First-principles data

r2SCAN+rVV10 gives the reaction Si-H + NH3 → Si-NH2 + H2 of one molecule with one Si-H bond in amorphous hydrogenated silicon nitride (SiN:H) with 20 atomic percent hydrogen (simulation cell Si44N62H26) (at one 1.48 Å bond picked for a low transition state, with the attacked Si bonded to H at 1.48, N at 1.78, N at 1.81 and N at 1.82 Å, and the leaving H to 1 Si, in the product) (remark: the glass is a bond-switching model) a Bader atomic charge Q of the attacked silicon centre of 3.07 e and a q_Bader(N of the molecule) of -1.61 e.
r²SCAN gives F on O's site in amorphous In-Ga-Zn oxide (In:Ga:Zn = 1:2:1) (at an O site originally bonded to Ga at 1.88 Å, Ga at 1.93 Å, Ga at 1.98 Å, Fermi level at the conduction band minimum, against ½F2 and ½O2) (remark: a learned potential made the glass; not checked against measurements; one site in one model) a formation energy in charge state +1 of -1.07 eV.
LDA on rescaled PBEsol geometries gives the (113) surface of NiSi2 (fluorite structure, unreconstructed, terrace ending in a whole Si-Ni-Si layer, vicinal to (111), lowest-energy edge termination in PBEsol at midway chemical potentials, whose least coordinated atom is Si with 5 neighbours, stoichiometric) (remark: not checked against measurements) a surface energy γ of 1.6 J m-2.
CCSD(T)//PBE0-D3(BJ) predicts that the gas-phase reaction Al(MeCp) → Al + MeCp (remark: not checked against measurements) has a heat of reaction, ΔH, at 298 K of 379.5 kJ mol⁻¹.
HSE06 on r2SCAN geometries gives Cu interstitial in a-La2O3 (q = +1, mean over supercells) (remark: not checked against measurements; a learned potential made the glass; a lower path may be missing) a diffusion barrier for 10 Å of travel starting at the global-minimum site of 2.48 eV.
r2SCAN on r2SCAN+rVV10 geometries predicts that an N atom (bonded to 2 C and Si, and to Cu of the surface; one of 2 alike) of intact adsorbed SiMe2(NMe2)2 on bare Cu(111) (coverage 1.14 per nm²) has a Bader effective charge of nitrogen in the ground state of -1.46 e.
RPBE//r2SCAN+rVV10 predicts that the removal of one surface atom as NiF2(g) on initially bare NiSi(010), in the setting Pnma, whose b is the shortest axis, after adsorbing 14.2 F per nm² (1.13 nm² cell) (remark: not checked against measurements; a rebuilt layer, which a real surface needn't reach; an upper bound; the starting surface has a lower form) has a lowest-energy removal cost among the sites examined, any ligands taken off the surface of 4.33 eV.
HSE06-D3(BJ)//r2SCAN+rVV10 predicts that the reaction Ru(tmm)(CO)3 → Ru(tmm)(CO)2* + CO (Ru(tmm)(CO)3 = tricarbonyl(trimethylenemethane)ruthenium) at a full inhibitor layer of (dimethylamino)dimethyl(octyl)silane (bound by SiMe2(nOct)(NMe2) + H* → SiC10H23* + C2H7N; 0.7 per nm²) on methylated amorphous SiO2 (a model of SiOCH), with 2.8 Si-CH3 and 1.4 OH per nm² (1.45 nm² cell) (remark: not checked against measurements; one patch of a glass that a learned potential made; the slab may have a lower form) has a ΔE‡ relative to the separated reactants of 1.42 eV, a surface reaction barrier starting from the adsorbed state of 2.00 eV, a shift of the transition-state energy by the inhibitor, inhibited less uninhibited surface, each at its best site of 0.26 eV, a reaction energy before product desorption, relative to the separated reactants of 1.07 eV and an overall energy change of reaction from isolated reactants to isolated products of 1.30 eV.
HSE06 on r2SCAN geometries predicts that an O atom (bonded to 1 In and 3 Zn; 3.96 Å from the defect) at an O vacancy holding two H (charge +2; as one H on metal and a hydroxyl; the missing O was bonded to 3 In and 1 Zn; nearest metals Zn at 1.7 Å, In at 2.2 Å, In at 2.3 Å, In at 2.5 Å and Zn at 3.0 Å) in amorphous InGaZnO4 (remark: such values missed their lab check; a learned potential made the glass; the sign means little, as η is near 1) has a ¹⁷O QCC (C_Q) of -1.42 MHz.
rev-vdW-DF2 gives SiH4 adsorbed on the silicon-terminated (112) face of tetragonal MoSi2 already covered with 19.4 molybdenum atoms per square nanometer (A = 1.24 nm²) (remark: this method missed its lab check on clean surfaces; the surface itself rearranges; it may split as it lands) an adsorption energy E_ads (negative = bound) of -2.49 eV.
rev-vdW-DF2 predicts that the surface dissociation step CH3CCHN(CH3)CH3* + * → CH3CCN(CH3)CH3* + H* on Al/Ni-terminated NiAl(110) (remark: this method missed its lab check) has an energy barrier for the surface reaction from the adsorbed initial state of 0.69 eV.
r2SCAN+rVV10 predicts that an m-HfO2 (-101) slab in vacuum (P21/c, 10 cation layers) (clean surface) (remark: not checked against measurements) has a mean d(M–O_2c) at the surface of 2.01 Å, a mean net Bader charge of surface O coordinated to 2 metal atoms of -1.27 e, a mean d(M–O_3c) at the surface of 2.11 Å and a mean net Bader charge of surface O coordinated to 3 metal atoms of -1.30 e.
HSE06 ΔSCF on r2SCAN geometries gives a Ga atom (with a share of the trapped electrons; neighbours O at 1.85, 1.87 and 1.93 Å; nearest metal Ga at 2.38 Å; 4.27 Å from the defect) at interstitial H (charge -1; as a hydroxyl; nearest metals Ga at 2.2 Å, Ga at 2.4 Å, Zn at 2.4 Å, Zn at 2.6 Å and Zn at 2.7 Å) in amorphous Ga-Zn oxide (Ga:Zn = 1:1) (remark: not checked against measurements; a learned potential made the glass; metals trap two of the electrons, and in HSE06 such forms are almost never as stable as charge +1; includes a lasting rearrangement of the glass; without the cell's charged background, about 0.2 eV higher per unit of positive charge) a Ga 2p BE shift vs. mean Ga BE of the defect-free film of -0.35 eV.
ωB97M-V//ωB97X-D3(BJ) gives the gas-phase dissociation ZnH(NMe2)⁺ → ZnH + NMe2⁺ (remark: not checked against measurements; unsure, as CCSD(T) disagrees; a ground state's spin is unsure; the ion is taken intact, though it has a lower isomer) a dissociation energy at 0 K of 4.22 eV.
r2SCAN+rVV10 gives a freestanding corundum-type Al2O3 (α phase, R-3c) nanosheet with (01-12) faces and a thickness of 8 cation layers (Miller indices referred to a 4.8 × 4.8 × 13.0 Å cell, 2 H2O adsorbed per 24 Å² surface cell on each side) (remark: not checked against measurements) a d_1,2 (cation layers numbered from the surface, mean of both surfaces) of 1.469 Å, a d_2,3 (cation layers numbered from the surface, mean of both surfaces) of 2.047 Å, a d_3,4 (cation layers numbered from the surface, mean of both surfaces) of 1.419 Å and a d_4,5 (cation layers numbered from the surface, mean of both surfaces) of 2.056 Å.
transition-state theory on rev-vdW-DF2//r2SCAN+rVV10 gives H2O adsorbed on a full inhibitor layer of acetylacetone (enol) (bound by Hacac → C5H7O2* + ½ H2; 3.3 per nm²) on bare Mo(110) surface (1.54 nm² supercell, gas pressure 10 Pa) (remark: r2SCAN+rVV10 missed its lab check on layers' densities and losses; includes a rearrangement of the surface; the reference surface relaxed to a lower form) a log10 of the equilibrium fractional coverage of the molecular (non-dissociated) precursor state at 250 °C, ignoring its reactions of -11.6.
r2SCAN+rVV10 predicts that Cl substituting for Si at the coincidence interface of C54 TiSi2(001) with two sheets of graphene (one solute atom per 0.59 nm², matched at 1:4 surface cells, rotated by 0.1°, graphene strained by -2.8% and -3.4%, with a the shortest axis and c the longest) (remark: not checked against measurements; an idealized interface, with no sites tried inside the graphene) has a solute binding energy at the most stable site relative to a substitutional site in bulk TiSi2, negative if bound of -2.64 eV.
r2SCAN+rVV10 predicts that tetragonal ZrO2 in P42/nmc with V at 12.5% of the cation sites and cation vacancies at 3.12% of the cation sites for charge neutrality (zero stress, one Zr27V4O64 special quasirandom structure (SQS)) (remark: not checked against measurements; the tetragonal cell is distorted, and is tetragonal only on average) has a shortest pseudocubic lattice parameter of 5.067 Å, an intermediate pseudocubic lattice parameter of 5.068 Å and a largest of the three pseudocubic cell lengths of 5.257 Å.
HSE predicts that O interstitial inside the layer of free-standing monolayer 2H-MoS2 has a stable charge state at midgap Fermi level of 0.00 e and an only thermodynamically stable charge state of 0.00 e.
RPBE//rev-vdW-DF2 predicts that the reaction CH3C(C)CH2* → CH3C(C)CH* + H* on Ir(111) has an energy barrier for the surface reaction from the adsorbed initial state of 0.74 eV.
HSE gives a vacancy of O next to a vacancy of O in alpha-quartz GeO2 (P3121) (in its lowest form at each charge) (remark: not checked against measurements) an Ω_rel at q = 0 of -18.9 Å3, a rate of change of formation energy with (001) in-plane biaxial tensile strain at charge 0 of 47 meV/%, a strain sensitivity of the defect formation energy under [100] uniaxial tensile stress, signed minimum over orientations (q = 0) of 0 meV/% and a maximum ∂E_form/∂ε over orientations, uniaxial tension along [100] with lateral relaxation, charge state 0 of 28 meV/%.
r²SCAN gives the complex formed by nitrogen substituting for carbon and a missing carbon atom in 4H-silicon carbide (4H polytype, charge state +1, at the C site with 4 Si neighbors at 1.89 Å and the C site with 4 Si neighbors at 1.88–1.90 Å) (remark: such values missed their lab check; the frozen core may make Si's shifts 10 to 20% too large) a Si 2p initial-state CLS (binding-energy scale, perfect-crystal reference) of one atom at a distance of 1.0 Å from the defect centre of 1.01 eV, a Si 2p initial-state CLS (binding-energy scale, perfect-crystal reference) of one atom at a distance of 2.3 Å from the defect centre of 0.77 eV, a Si 2p initial-state CLS (binding-energy scale, perfect-crystal reference) of one atom at a distance of 2.4 Å from the defect centre of 1.05 eV, a Si 2p initial-state CLS (binding-energy scale, perfect-crystal reference) of one atom at a distance of 2.5 Å from the defect centre of 0.97 eV, a Si 2p initial-state CLS (binding-energy scale, perfect-crystal reference) of one atom at a distance of 2.6 Å from the defect centre of 0.59 eV and an initial-state Si 2p core-level binding-energy shift relative to the perfect crystal (single atom 3.3 Å from the defect center, lower value of the 2 inequivalent sites at that distance) of 0.43 eV.
PBE0-D3(BJ)/SMD//B3LYP-D4 with no outer waters predicts that the aqueous conversion of [NbOF2(OH)3]²⁻ (octahedral, singlet) to [NbO2F2(OH)]²⁻ (trigonal bipyramidal, singlet) (H₂O(l) used to balance the equation) (remark: not checked against measurements) has a standard-state Gibbs free energy change (25 °C) of 2.4 kJ mol⁻¹.
rev-vdW-DF2 gives a (010)-oriented surface of ZrSi2 (zirconium disilicide) (Cmcm) (outer planes as cut: Zr/Si2/Zr/Si at depths of 0.0/2.1/4.3/5.0 Å, axes: 3.7 × 14.8 × 3.7 Å) (remark: not checked against measurements) a work function φ of 3.8 eV. Experiment gives ZrSi2 (Cmcm) a work function of 3.95 eV.
HSE06 + transition-state theory with r2SCAN prefactors gives O vacancy in amorphous In–Ga–Zn–O with a cation ratio In:Ga:Zn of 2:1:1 (sample #4, 171 atoms) (remark: a learned potential made the glass; not checked against measurements; the highest saddle's energy is only estimated; corrected for the glass's own relaxation) an Arrhenius activation energy of the defect diffusivity (q = +2, 100–400 °C) of 1.07 eV and a log10 of the Arrhenius prefactor of the diffusivity in cm²/s for charge +2 between 100 and 400 °C of -1.9.
r²SCAN predicts that Rh2Si (Pnma) (r2SCAN cell and atomic positions, with c > a > b) has a ρλ along the a axis at constant λ of 15.5 ×10⁻¹⁶ Ω m², a ρ₀λ product along b (constant mean free path approximation) of 15.9 ×10⁻¹⁶ Ω m², a ρ₀λ product along c (constant mean free path approximation) of 11.4 ×10⁻¹⁶ Ω m² and a resistivity times electron mean free path (same λ for all states, from the directional mean of the conductivity) of 13.9 ×10⁻¹⁶ Ω m².
harmonic transition-state theory on rev-vdW-DF2 gives the elementary step *Ti(NH)Cl4 → *Ti(HCl)NCl3 on the N/Ti-terminated (100) surface of TiN (remark: this method missed its lab check on barriers; no saddle was found on the path) a log10 kf(200 °C) in s⁻¹ of -0.3, a log10 kf(300 °C) in s⁻¹ of 2.3 and a log10 kf(400 °C) in s⁻¹ of 4.1.
LDA on PBEsol geometries gives randomly placed interstitial O atoms in RhAl (Pm-3m) (2.8 per 100 lattice sites) a density of states at the Fermi level of 0.24 states/(eV atom).
ωB97M-V without VV10//ωB97X-D3(BJ) predicts that gaseous AlMe(vinyl) (name: methyl(vinyl)aluminium) has an electric dipole moment of 0.35 D.
a collision-limit estimate on PBE0-D3(BJ) predicts that the gas-phase reaction AsH2(SiH3) → AsH2 + SiH3 (remark: not checked against measurements) has a log₁₀ of the upper-bound high-pressure-limit rate coefficient in s⁻¹ at 200 °C of -12.0, a log₁₀ of the upper-bound high-pressure-limit rate coefficient in s⁻¹ at 300 °C of -6.9 and a log₁₀ of the upper-bound high-pressure-limit rate coefficient in s⁻¹ at 400 °C of -3.3.
r2SCAN+rVV10 gives a surface Ru atom (bonded to 9 Ru, and to C of the adsorbate; 0.1 Å above the adsorbate-free surface's top heavy atom) beside intact adsorbed CO on bare Ru(0001) (coverage 0.99 per nm²) a smallest bond length d(Ru–Ru) of 2.70 Å, a maximum Ru–Ru bond length of 2.72 Å and an interatomic distance of the Ru-C bond (substrate to adsorbate) of 1.88 Å.
ωB97M-V//ωB97X-D3(BJ) gives the gas-phase dissociation SiCl(NH3)⁺ → SiCl⁺ + NH3 (remark: not checked against measurements) a dissociation energy at 0 K of 1.94 eV.